Calculated properties

compound	symmetry	method	K<sub>0</sub> [GPa]
orthorhombic Mn<sub>2</sub>CoB<sub>2</sub>	Cmmm	r2SCAN meta-GGA	219
TiRhGe	Pnma	r2SCAN meta-GGA	183